Simulation summary

Calculations on monoclinic NaFePt2O6 (space group P2_1/m) with r2SCAN+U yield a net magnetization of 0.00 μB/atom. With DFT (PBE), we obtain for orthorhombic BaNdB8 (space group Cmmm) a bulk modulus B_0 of 149 GPa. With DFT (PBE), we obtain for hexagonal close-packed Ni a density of 8.93 g cm⁻³, an energy relative to competing phases of 28 meV/atom, an E_coh per atom of 4.73 eV atom⁻¹ and an electronic DOS g(E_F) of 2.24 per eV per atom. When Ni (fcc, Fm-3m) is measured, the cohesive energy is 102.8 kcal/mol, or 4.458 eV per atom (heat of sublimation). When Ni (α) is measured, the density is 8.9 g/cm³ (293 K). Calculations on orthorhombic Y2ScC4S (space group Imm2) with PBEsol, harmonic yield a minimum PBEsol ω_opt at Γ (< 0 if imaginary) of 94 1/cm, a highest zone-centre vibrational frequency in PBEsol neglecting LO–TO splitting of 1588 1/cm, a lowest cell-doubling zone-boundary phonon frequency from PBEsol (imaginary frequencies given as negative) of 53 1/cm, a most negative phonon frequency (PBEsol, 0 if no imaginary modes) of 0 1/cm, a PBEsol highest phonon frequency ω_max of 1588 1/cm and a mean vibrational frequency calculated with the PBEsol functional of 380 1/cm. Calculations on monoclinic Sr2CoO3Cl (space group P2_1/m) with r2SCAN+U yield an E_form of -2.43 eV atom⁻¹. With r2SCAN+rVV10, we obtain for orthorhombic Ag2Se (space group Pnma) a net magnetization of 0.00 μB/atom. With r2SCAN+D4, we obtain for monoclinic Cu2Sb2Si2O11 (space group C2/m) an E_form of -1.79 eV atom⁻¹. Calculations on tetragonal TaNb2Sn (space group P4_2/mmc) with DFT (PBE) yield a bulk modulus B_0 of 169 GPa.